Simulation summary

According to r²SCAN, KNbO2 in P63/mmc, hexagonal has a formation energy of -2.33 eV/atom.
According to r2SCAN+rVV10, Cd2SnF6 in P-31m has a magnetic moment per atom of 0.00 μ_B/atom.